* HgZn₂SSe₂ (Cm), (010) surface plane, 8.0 Å film: SCAN+rVV10 calculated band gap E_g 1.68 eV